HISS predicts that Sn on Si's site next to interstitial Si in diamond cubic Si [Fd-3m] (net spin 1 μB at charge +1 and 0 μB at charge 0, in a metastable form at charge +1) (remark: one charge is never the lowest (negative U); it has rearranged away from the named sites; the pair isn't bound at some charges; one vibration describes it poorly; from an extrapolated curve; such barriers missed their lab check, and real ones can be far lower) has a classical hole capture barrier at charge 0 from the configuration coordinate diagram of 0.43 eV.

hybrid DFT (HSE06) gives the Be_Si defect in 4H-silicon carbide (on the hexagonal site of Si, net spin 1 μB at charge -1 and 0 μB at charge -2) (remark: the carrier changes its orbital on the way; such barriers missed their lab check, and real ones can be far lower) a classical electron capture barrier at charge -1 from the configuration coordinate diagram of 0.58 eV, a non-radiative electron-capture barrier by Marcus theory, starting from charge state -1 of 0.79 eV and a Marcus hole-capture barrier, q = -2 of 0.11 eV.

HISS predicts that interstitial Rh in monoclinic HfO2 [P21/c] (net spin 1 μB at charge 0 and 0 μB at charge -1) (remark: one charge is never the lowest (negative U); a lower electronic state was found; one vibration describes it poorly; such barriers missed their lab check, and real ones can be far lower) has a classical electron capture barrier at charge 0 from the configuration coordinate diagram of 0.05 eV and a non-radiative electron-capture barrier by Marcus theory, starting from charge state 0 of 0.00 eV.

DFT (r2SCAN) gives the Hg_Si defect in beta-silicon nitride (net spin 2 μB at charge 0 and 1 μB at charge -1) (remark: the carrier changes its orbital on the way; a real capture probably passes through an excited state; from an extrapolated curve; such barriers missed their lab check, and real ones can be far lower) a classical hole capture barrier at charge -1 from the configuration coordinate diagram of 0.00 eV and a Marcus hole-capture barrier, q = -1 of 0.00 eV.

hybrid DFT (HSE06) predicts that the Ca_Zr defect in m-zirconia (net spin 0 μB at charge 0 and 1 μB at charge -1) (remark: one charge is never the lowest (negative U); the carrier changes its orbital on the way; one vibration describes it poorly; from an extrapolated curve; such barriers missed their lab check, and real ones can be far lower) has a classical electron capture barrier at charge 0 from the configuration coordinate diagram of 0.04 eV and a non-radiative electron-capture barrier by Marcus theory, starting from charge state 0 of 0.01 eV.

HISS gives a vacancy of Ga next to interstitial H in wurtzite GaN [P63mc] (net spin 1 μB at charge +1 and 2 μB at charge 0) (remark: the spin is unsure; may be a broken-symmetry spin state; such barriers missed their lab check, and real ones can be far lower) a classical hole capture barrier at charge 0 from the configuration coordinate diagram of 0.06 eV and a Marcus hole-capture barrier, q = 0 of 0.07 eV.

DFT (r2SCAN) predicts that the S_O-V_O complex in alpha-quartz silica (net spin 0 μB at charge 0 and 1 μB at charge -1) (remark: the same atoms are lower as another defect; from an extrapolated curve; such barriers missed their lab check, and real ones can be far lower) has a classical electron capture barrier at charge 0 from the configuration coordinate diagram of 0.41 eV and a non-radiative electron-capture barrier by Marcus theory, starting from charge state 0 of 0.40 eV.

DFT (r2SCAN) predicts that the C_O defect in β-gallium oxide (on the O site with 3 Ga neighbours at a mean 1.87 Å, net spin 1 μB at charge +5 and 0 μB at charge +4) (remark: it has rearranged away from the named sites; the same atoms are lower as another defect; an unsure charge correction; one vibration describes it poorly; one charge would lose its carrier to a band; such barriers missed their lab check, and real ones can be far lower) has a classical electron capture barrier at charge +5 from the configuration coordinate diagram of 1.04 eV.

DD-r2SCAN gives the B_Si-V_Ge complex in zincblende Si0.5Ge0.5 (an ordered alloy, net spin 1 μB at charge 0 and 0 μB at charge -1) (remark: the same atoms are lower as another defect; the spin is unsure; a lower electronic state was found; from an extrapolated curve; such barriers missed their lab check, and real ones can be far lower) a classical electron capture barrier at charge 0 from the configuration coordinate diagram of 2.21 eV.

hybrid DFT (HSE06) predicts that the N_O-V_O complex in IGZO [P2/m, No. 10] (with its cations ordered, on the O site with 2 Ga + 2 Zn neighbours at a mean 1.99 Å and the O site with 2 Ga + 2 Zn neighbours at a mean 2.03 Å, net spin 1 μB at charge 0 and 0 μB at charge -1) (remark: one charge is never the lowest (negative U); from an extrapolated curve; such barriers missed their lab check, and real ones can be far lower) has a classical hole capture barrier at charge -1 from the configuration coordinate diagram of 0.85 eV.

hybrid DFT (HSE06) predicts that the Ir_Al defect in α-alumina [R-3c, No. 167] (net spin 1 μB at charge -3 and 0 μB at charge -4) (remark: one charge is never the lowest (negative U); an unsure charge correction; one vibration describes it poorly; such barriers missed their lab check, and real ones can be far lower) has a classical electron capture barrier at charge -3 from the configuration coordinate diagram of 0.02 eV and a non-radiative electron-capture barrier by Marcus theory, starting from charge state -3 of 0.01 eV.

hybrid DFT (HSE06) predicts that the Ni_C defect in carbon [Fd-3m, No. 227] (net spin 1 μB at charge +1 and 2 μB at charge 0) (remark: the spin is unsure; the carrier changes its orbital on the way; from an extrapolated curve; such barriers missed their lab check, and real ones can be far lower) has a classical hole capture barrier at charge 0 from the configuration coordinate diagram of 1.87 eV.